crystal	symmetry	case	theory	density of states within about 0.4 eV of the Fermi level [states/eV per atom]
rock-salt hafnium monocarbide	-	neutral boron interstitial defect (B$_{\mathrm{i}}$), 32-atom cell	r2SCAN	0.166
BaSi$_{4}$Sr	P2/m	lanthanum dopant on a barium site (LaBa), 1 in 4	PBEsol	0.333